DFT results

RaPtCm2O5 (space group No. 127) by r2SCAN shifted to the HSE06 gap -> onset of direct absorption at 1 per μm 4.06 eV, calculated onset above band gap 0.05 eV, onset of direct absorption at 10 per μm 4.14 eV, direct absorption at 589 nm 0.00 per μm, efficiency of an ideal solar cell 0.5 μm thick by direct absorption 0.0 %
okayamalite (Ca2SiB2O7) by r2SCAN shifted to the HSE06 gap -> onset of direct absorption at 1 per μm 7.89 eV, calculated onset above band gap 0.17 eV, onset of direct absorption at 10 per μm 8.36 eV, direct absorption at 589 nm 0.00 per μm, efficiency of an ideal solar cell 0.5 μm thick by direct absorption 0.0 %
ZrIn2BaF8 (space group No. 10) by r2SCAN shifted to the HSE06 gap -> onset of direct absorption at 1 per μm 3.82 eV, calculated onset above band gap 0.75 eV, onset of direct absorption at 10 per μm 4.01 eV, direct absorption at 589 nm 0.00 per μm, efficiency of an ideal solar cell 0.5 μm thick by direct absorption 0.5 %
YTiP2O8 (space group No. 5) by r2SCAN+U shifted to the HSE06 gap -> onset of direct absorption at 1 per μm 3.53 eV, calculated onset above band gap 0.21 eV, onset of direct absorption at 10 per μm 6.08 eV, direct absorption at 589 nm 0.00 per μm, efficiency of an ideal solar cell 0.5 μm thick by direct absorption 0.7 %
MgSb2H2F14 (space group No. 62) by r2SCAN shifted to the HSE06 gap -> onset of direct absorption at 1 per μm 7.74 eV, calculated onset above band gap 0.44 eV, onset of direct absorption at 10 per μm 8.27 eV, direct absorption at 589 nm 0.00 per μm, efficiency of an ideal solar cell 0.5 μm thick by direct absorption 0.0 %
SnLi2N2 (space group No. 164) by r2SCAN shifted to the HSE06 gap -> onset of direct absorption at 1 per μm 3.47 eV, calculated onset above band gap 0.29 eV, onset of direct absorption at 10 per μm 4.19 eV, direct absorption at 589 nm 0.00 per μm, efficiency of an ideal solar cell 0.5 μm thick by direct absorption 1.2 %
C2H4CdN8O2 (space group No. 2) by r2SCAN+rVV10 shifted to the HSE06 gap -> onset of direct absorption at 1 per μm 5.21 eV, calculated onset above band gap 0.36 eV, onset of direct absorption at 10 per μm 5.38 eV, direct absorption at 589 nm 0.00 per μm, efficiency of an ideal solar cell 0.5 μm thick by direct absorption 0.0 %
6H-RbMgCl3 (space group P63/mmc) by r2SCAN+rVV10 shifted to the HSE06 gap -> onset of direct absorption at 1 per μm 6.71 eV, calculated onset above band gap 0.39 eV, onset of direct absorption at 10 per μm 7.65 eV, direct absorption at 589 nm 0.00 per μm, efficiency of an ideal solar cell 0.5 μm thick by direct absorption 0.0 %
Rb3Pb2Br2Cl5 (space group I4/mmm) by r2SCAN+rVV10 shifted to the HSE06 gap -> onset of direct absorption at 1 per μm 3.05 eV, calculated onset above band gap 0.00 eV, onset of direct absorption at 10 per μm 3.70 eV, direct absorption at 589 nm 0.00 per μm, efficiency of an ideal solar cell 0.5 μm thick by direct absorption 4.0 %
YP5O14 (space group No. 15) by r2SCAN shifted to the HSE06 gap -> onset of direct absorption at 1 per μm 8.39 eV, calculated onset above band gap 0.90 eV, onset of direct absorption at 10 per μm 8.69 eV, direct absorption at 589 nm 0.00 per μm, efficiency of an ideal solar cell 0.5 μm thick by direct absorption 0.0 %
C8H8F4I2N2 (space group No. 14) by r2SCAN+rVV10 shifted to the HSE06 gap -> onset of direct absorption at 1 per μm 4.90 eV, calculated onset above band gap 0.02 eV, onset of direct absorption at 10 per μm 6.28 eV, direct absorption at 589 nm 0.00 per μm, efficiency of an ideal solar cell 0.5 μm thick by direct absorption 0.0 %
Rb3PuAs2O8 (space group No. 12) by r2SCAN shifted to the HSE06 gap -> onset of direct absorption at 1 per μm 4.56 eV, calculated onset above band gap 1.24 eV, onset of direct absorption at 10 per μm 5.84 eV, direct absorption at 589 nm 0.00 per μm, efficiency of an ideal solar cell 0.5 μm thick by direct absorption 0.2 %
PtCaTeO6 (space group No. 163) by r2SCAN shifted to the HSE06 gap -> onset of direct absorption at 1 per μm 4.31 eV, calculated onset above band gap 0.12 eV, onset of direct absorption at 10 per μm 4.58 eV, direct absorption at 589 nm 0.00 per μm, efficiency of an ideal solar cell 0.5 μm thick by direct absorption 0.0 %
BaPtO3 (space group C2/m) by r2SCAN shifted to the HSE06 gap -> onset of direct absorption at 1 per μm 4.18 eV, calculated onset above band gap 0.65 eV, onset of direct absorption at 10 per μm 4.48 eV, direct absorption at 589 nm 0.00 per μm, efficiency of an ideal solar cell 0.5 μm thick by direct absorption 0.0 %
Cu3Mo2O9 (space group P-1) by r2SCAN shifted to the HSE06 gap -> onset of direct absorption at 1 per μm 3.49 eV, calculated onset above band gap 0.02 eV, onset of direct absorption at 10 per μm 3.66 eV, direct absorption at 589 nm 0.00 per μm, efficiency of an ideal solar cell 0.5 μm thick by direct absorption 1.3 %
KGeH2F8 (space group P-1) by r2SCAN shifted to the HSE06 gap -> onset of direct absorption at 1 per μm 2.76 eV, calculated onset above band gap 0.01 eV, onset of direct absorption at 10 per μm 3.04 eV, direct absorption at 589 nm 0.00 per μm, efficiency of an ideal solar cell 0.5 μm thick by direct absorption 6.8 %